Calculated properties

Ge DB (Ge_2Si back-bonded) near SiO2/relaxed Si0.25Ge0.75(001), 0.5 Å into the Si0.25Ge0.75 from interface 2, total charge 0, reaction: Ge• + HCl → Ge-Cl + H / LC-ωPBE (remark: one path at one site in one model; the released atom ends up bonded, not free; an end point may not be fully relaxed; more than one step, with one saddle converged; not checked against measurements) / reverse barrier: 1.61 eV
threefold-coordinated Si atom (O_3≡Si•) near the interface of SiO2 on polar 4H-SiC faces, 4.6 Å into the amorphous SiO2 from interface 1, the Si face, (0001), of 4H-SiC against SiO2, total charge 0, reaction: Si-H + H2S → Si-SH + H2 / RPBE (remark: one path at one site in one model; an end point may not be fully relaxed; the path dips below its end; the products have a lower arrangement; not checked against measurements) / reverse barrier: 2.06 eV / reaction energy (final less initial state): -0.37 eV
otherwise H-terminated Ge(001)-(2×1), reaction Sb(CH3)3(g) → Sb(CH3)2* + CH3* (dissociative adsorption) at the two atoms of one dimer (bare Ge and bare Ge), 2.56 nm² slab cell / HSE06-D3(BJ)//r2SCAN+rVV10 (remark: r2SCAN+rVV10 missed its lab check on barriers; one fragment hasn't reached its own site; other bonds change too) / reverse barrier: 2.31 eV
β-phase Si3N4 (0001) surface functionalized with OH at 6.0 groups/nm² and NH at 6.0 groups/nm², etch step (*N)2Si(OH)2 + H2O(g) → (*N)Si(OH)3 + *NH (H2O breaking the Si-N back bond; once the site has reacted with 1 H2O; the site also has a dative bond to *NH2), periodic slab with a lateral area of 1.50 nm² / HSE06-D3(BJ)//r2SCAN+rVV10 with a ωB97M-V cluster correction (remark: r2SCAN+rVV10 missed its lab check on barriers; a higher saddle may lie on the way; includes the relief of any strain from the step before; other bonds change too; the surface is metastable, as it has a lower form) / reverse barrier: 2.17 eV
amorphous Al2O3 at zero adsorbate coverage, ligand transfer O* + COCl2 → O-COCl* + Cl*, which hands Cl to a top Al atom (originally bonded to 3 O), lateral cell area of 1.11 nm² / HSE06-D3(BJ)//r2SCAN+rVV10 (remark: not checked against measurements; a higher saddle may lie on the way; one patch of a glass that a learned potential made; the ligand ends on another atom; the saddle covers only a later part of the step; the saddle covers only part of the step) / reverse barrier: 1.17 eV
an N dangling bond (backed by three Ga) near the interface of Al2SiO5 on GaN(0001), 1.0 Å into the GaN from interface 2, the N face, (000-1), of GaN against Al2SiO5, total charge 0, reaction: N-H → bare N + H on a nearby anion / DFT-HSE06 (remark: one path at one site in one model; the products have a lower arrangement; not checked against measurements) / reverse barrier: 0.11 eV / reaction energy (final less initial state): 1.74 eV
H-covered InN(000-1) surface, reaction H* + H* → H2(g) (recombinative desorption) at two neighbouring top atoms (N-H and N-H), θ_H = 0.75 ML, cell area 1.30 nm² / r2SCAN+rVV10 (remark: this method missed its lab check on barriers; a spin crossing wasn't calculated; its electronic state is in doubt) / reverse barrier (from the adsorbed products): 0.19 eV
regular Hf-O bond near the interface of amorphous HfO2 on monolayer MoS2, 2.1 Å into the amorphous HfO2 from interface 1, total charge 0, reaction: Hf-O + HF → Hf-F + H-O / HISS (remark: one path at one site in one model; a doubtful saddle; no saddle lies above both ends; not checked against measurements) / reverse barrier: 1.41 eV
(-111) surface of monoclinic HfO2, hydroxylated with 2.3 terminal and 2.3 bridging OH per nm², reaction O-H* + O-SiH(NMe2)2* → (O)2SiH(NMe2)* + HNMe2 (later ligand exchange; following O-H* + SiH(NMe2)3 → O-SiH(NMe2)2* + HNMe2; the grafted Si is bonded to one O of the surface), periodic cell with a 1.31 nm² cross section / rev-vdW-DF2//r2SCAN+rVV10 (remark: r2SCAN+rVV10 missed its lab check on barriers; a higher saddle may lie on the way; other bonds change too; the by-product is still bonded) / reverse barrier (from the adsorbed products): 0.15 eV
V_O near the Al2O3/GaN(0001) interface, 1.7 Å into the amorphous Al2O3 from interface 2, the N face, (000-1), of GaN against Al2O3, total charge +1, reaction: H in the O vacancy → the vacancy + H on a nearby anion / HISS (remark: one path at one site in one model; an end point may not be fully relaxed; more than one step, with one saddle converged; the path dips below its end; not checked against measurements) / reverse barrier: 0.30 eV
amorphous Si2N2O with 1.7 NH2, 3.4 OH and 3.4 NH per nm², reaction NH2* + H2O2 → OOH* + NH3 (surface group's replacement), 1.18 nm² slab cell / RPBE//r2SCAN+rVV10 (remark: not checked against measurements; its edge-sharing tetrahedra may be unusually reactive; one patch of a glass that a learned potential made) / reverse barrier (largest rise from a minimum to a saddle): 1.43 eV
DB_Si (Ge2O back-bond configuration) near the Si0.75Ge0.25(001)/SiO2/HfO2 interface (Si0.75Ge0.25 at the in-plane lattice constant of Si), 0.4 Å into the Si0.75Ge0.25 from interface 4, the lower (001) face of Si0.75Ge0.25 against SiO2, total charge 0, reaction: Si-H + H2S → Si-SH + H2 / DFT-r2SCAN (remark: one path at one site in one model; the products have a lower arrangement; not checked against measurements) / reverse barrier: 1.04 eV / reaction energy (final less initial state): 0.48 eV
(111) surface of silicon with one Cl atop every top-layer Si atom, etch step Cl(g) → Cl (on the site's own Si), with the surface's Si-Si and Si-Si (the named bond) parted, and Si-Cl formed (the first reaction of Cl• near the Si-Si back bond of (*Si)2SiCl2; once the site has reacted with 1 Cl2), lateral cell area of 1.15 nm² / HSE06-D3(BJ)//r2SCAN+rVV10 (remark: this method missed its lab check on barriers; an adsorbed atom starts beneath the surface; another bond may react more easily; includes the strain of a crowded layer; its electronic state is in doubt; semilocal DFT tends to lower or remove radicals' barriers) / reverse barrier: 2.43 eV
unpassivated Ta(110) surface, reaction Mo(CO)6 → Mo(CO)5* + CO* (dissociative adsorption), 1.23 nm² slab cell / RPBE//r2SCAN+rVV10 (remark: r2SCAN+rVV10 missed its lab check on barriers; a higher saddle may lie on the way; the saddle covers only a later part of the step; the saddle covers only part of the step; the saddle may be that of another motion) / reverse barrier: 0.34 eV
fluorinated monoclinic ZrO2(-111), with 18.0 F per nm², etch step *ZrF4 + HCl(g) → *ZrF4-Cl + H (on 1 O), where Cl is shared with Zr (HCl splitting its H-Cl bond), at a site with one Zr that starts bonded to O at 1.97, O at 1.99, O at 2.24, F at 2.02, F at 2.07, F at 2.16 and F at 2.36 Å, 1.33 nm² cell / rev-vdW-DF2//r2SCAN+rVV10 (remark: not checked against measurements; a lower path may exist; the product is barely a minimum; the saddle may be that of another motion; the surface is metastable, as it has a lower form) / reverse barrier: 0.01 eV
pristine wurtzite ZnO(10-10), ligand transfer O* + BF3 → O-BF2* + F*, which hands F to a top Zn atom (originally bonded to 3 O), lateral cell area of 1.34 nm² / RPBE//r2SCAN+rVV10 (remark: not checked against measurements; a higher saddle may lie on the way; the saddle covers only part of the step) / reverse barrier: 0.18 eV
Si dangling bond with two Si and one O back bonds near the Si(001)/Al2O3 interface, 0.6 Å into the Si from interface 1, the upper (001) face of Si against Al2O3, total charge 0, reaction: Si• + H2S → Si-SH + H / r2SCAN+rVV10 (remark: one path at one site in one model; the bonds that change differ from those named; the released atom ends up bonded, not free; only one step of a longer route, starting from an intermediate; not checked against measurements) / reverse barrier: 0.24 eV
a Si dangling bond (backed by three O) near the interface of SiO2 on Si(110), 4.3 Å into the amorphous SiO2 from interface 2, total charge 0, reaction: Si-H + H2O → Si-OH + H2 / DFT-r2SCAN (remark: one path at one site in one model; may include a change elsewhere in the stack; not checked against measurements) / reverse barrier: 2.14 eV
V_O near the HfO2/GaN(0001) interface, 0.8 Å into the amorphous HfO2 from interface 1, the Ga face, (0001), of GaN against HfO2, total charge +2, reaction: H in the O vacancy + H on a nearby anion → the vacancy + H2 / HISS (remark: one path at one site in one model; may include a change elsewhere in the stack; not checked against measurements) / reverse barrier: 0.43 eV
clean Ge(001)-(2×1), reaction BH3(g) → BH2* + H* (dissociative adsorption; BH2 goes to the B atom and H to the Ge atom) at the two atoms of one dimer (bare Ge and bare B), 2.56 nm² slab cell / RPBE//r2SCAN+rVV10 (remark: r2SCAN+rVV10 missed its lab check on barriers; a higher saddle may lie on the way; a lower path may exist; the saddle covers only a later part of the step; the saddle covers only part of the step) / reverse barrier: 0.14 eV
SiO2 on Si0.5Ge0.5(001) coherently strained to Si, Si dangling bond (backed by two Si and one Ge, a model of the Pb1 centre) near the interface, 1.0 Å into the Si0.5Ge0.5 from interface 1, total charge 0, reaction: Si• + H2O → Si-OH + H / HISS (remark: one path at one site in one model; the bonds that change differ from those named; the released atom ends up bonded, not free; an end point may not be fully relaxed; the products have a lower arrangement; the end differs between HSE06 and r2SCAN; not checked against measurements) / reverse barrier: 1.39 eV / reaction energy (final less initial state): 0.52 eV
clean MgO(100), etch step CCl4(g) → CCl3 (on 2 Mg) + Cl (on 2 Mg), where the CCl3 is held only through its Cl, with no bond from its C to the surface (CCl4 breaking its C-Cl bond), periodic slab with a lateral area of 1.41 nm² / rev-vdW-DF2//r2SCAN+rVV10 (remark: not checked against measurements; a far lower form of the product probably exists; the saddle may be that of another motion) / reverse barrier: 0.06 eV
Si3≡Si• dangling bond near the HfO2/Si(001) interface, 0.6 Å into the Si from interface 1, the upper (001) face of Si against HfO2, total charge 0, reaction: Si-H → bare Si + H on a nearby anion / RPBE (remark: one path at one site in one model; the end is hardly a minimum; the same calculation in HSE06 missed its lab check) / reverse barrier: 0.02 eV / reaction energy (final less initial state): 0.79 eV
a Ge dangling bond (backed by three Si) near the interface of SiO2 on relaxed Si0.75Ge0.25(001), 0.5 Å into the Si0.75Ge0.25 from interface 2, total charge 0, reaction: Ge• + HF → Ge-F + H / r2SCAN+rVV10 (remark: one path at one site in one model; the released atom ends up bonded, not free; the products have a lower arrangement; not checked against measurements) / reverse barrier: 1.26 eV / reaction energy (final less initial state): 0.00 eV
hydrogen-terminated Si(001)-2×1 surface with one carbon atom just beneath the reaction site, reaction BH3(g) + H* → BH2* + H2(g) (exchange with a surface group; the two bonds swap partners) at a surface Si atom, 2.36 nm² slab cell / RPBE//r2SCAN+rVV10 (remark: not checked against measurements; a barrierless path may exist; a higher saddle may lie on the way; the saddle covers only a later part of the step; the saddle covers only part of the step; the saddle may be that of another motion) / reverse barrier (from the adsorbed products): 0.17 eV
Si dangling bond with two Si and one O back bonds near the Si(001)/HfSiO4 interface, 0.7 Å into the Si from interface 1, the upper (001) face of Si against HfSiO4, total charge 0, reaction: among the atoms of Si• + HCl, a step that breaks O-Hf and O-H and forms Si-H and Si-Cl / HISS (remark: one path at one site in one model; a more direct path may be much lower; not checked against measurements) / reverse barrier: 1.41 eV
V_O near the Al2O3/Al0.25Ga0.75N(0001) interface, 4.8 Å into the amorphous Al2O3 from interface 1, the Ga face, (0001), of Al0.25Ga0.75N against Al2O3, total charge 0, reaction: the O vacancy + H2 → 2 H on its cations / HISS (remark: one path at one site in one model; an end point may not be fully relaxed; more than one step, with one saddle converged; the products have a lower arrangement; not checked against measurements) / reverse barrier: 1.99 eV
a regular Al-Sn bond near the interface of amorphous Al2O3 on SnO(001), 0.7 Å into the SnO from interface 1, total charge 0, reaction: Al-Sn + HF → Al-F + H-Sn / HSE06+D3(BJ) (remark: one path at one site in one model; may include a change elsewhere in the stack; more than one step, with one saddle converged; the end differs between HSE06 and r2SCAN; not checked against measurements) / reverse barrier: 1.88 eV
unpassivated Ti(0001) surface, reaction MoO2Cl2 → MoO2Cl* + Cl* (dissociative adsorption), 1.19 nm² slab cell / r2SCAN+rVV10 (remark: this method missed its lab check on barriers; a higher saddle may lie on the way; a lower path may exist; other bonds change too; r2SCAN+rVV10's magnetism here may be an artefact; the saddle covers only a later part of the step; the saddle covers only part of the step) / reverse barrier: 0.32 eV
alpha-cristobalite SiO2 (101) surface, single silanol coverage 4.9 /nm², reaction O-WCl4* + N2H4 → O-WCl3(NHNH2)* + HCl (co-reactant's ligand exchange; following O-H* + WCl5 → O-WCl4* + HCl; the grafted W is bonded to one O and one OH of the surface), 1.63 nm² slab cell / HSE06-D3(BJ)//r2SCAN+rVV10 with a ωB97M-V cluster correction (remark: r2SCAN+rVV10 missed its lab check on barriers; other bonds change too; the saddle may be that of another motion) / reverse barrier (from the adsorbed products): 0.20 eV / overall barrier (largest rise from any state to a later one, desorption included): 1.77 eV
Si(001)-2×1 surface with a single subsurface Ge atom beneath the reactive site, otherwise clean, reaction SiH2Cl* → SiHCl* + H* (decomposition of an adsorbed fragment; the group's H moves to a surface Si atom that is three or more bonds from its site, and its Si atom bonds to a surface Si atom that is two bonds from its site) at the two atoms of one dimer (Si-SiH2Cl and Si-Cl), 2.36 nm² slab cell / rev-vdW-DF2//r2SCAN+rVV10 (remark: r2SCAN+rVV10 missed its lab check on barriers; a bare dimer is flat rather than buckled in some state; a spin crossing wasn't calculated; the reference surface relaxed to a lower form) / reverse barrier: 1.30 eV
unpassivated Pt(111) surface, reaction RuCp2 → C10H9Ru* + H* (dissociative adsorption), 1.07 nm² slab cell / rev-vdW-DF2//r2SCAN+rVV10 (remark: r2SCAN+rVV10 missed its lab check on barriers; a barrierless path may exist; a higher saddle may lie on the way; a lower path may exist; its electronic state is in doubt; the saddle covers only a later part of the step; the saddle covers only part of the step) / reverse barrier: 0.38 eV